Calculated properties

| formula | space group | theory | formation enthalpy [eV atom⁻¹] | expt. |
|---|---|---|---|---|
| CaSn | Pm-3m | DFT-PBE | -0.6 | CaSn (Cmcm): formation enthalpy -38 kcal/mol (298 K) |
| Mn-Ni-Be compound MnNi$_3$Be$_4$ | No. 166 | r2SCAN+rVV10 | -0.4 | - |
| half-Heusler LiMgSb | - | rev-vdW-DF2 | -0.6 | - |
| iron fluoride Fe$_4$F$_{13}$ | No. 12 | r2SCAN+U | -2.4 | - |
| B6 O23 Si7 | No. 46 | DFT-HSE06 | -2.7 | - |
| Ag2 In2 S1 Te3 | No. 5 | DFT-HSE06 | -0.4 | - |
| tantalum boride Ta$_3$B$_8$ | No. 12 | DFT-r2SCAN | -0.6 | - |
| calcite (CaCO$_3$) | - | DFT-r2SCAN | -2.4 | formation enthalpy -1206.9 kJ/mol (calcite, 298 K) |
| sodium lithium bromide Na$_2$LiBr$_3$ | No. 36 | DFT-PBE | -1.6 | - |
| barium manganese iron arsenide BaMnFeAs$_2$ | No. 119 | DFT-PBEsol | -0.6 | - |
| MgMnO3 | R3c | r2SCAN+U | -2.3 | - |
| Pd3PbBiS2 | R-3m | DFT-r2SCAN | -0.4 | - |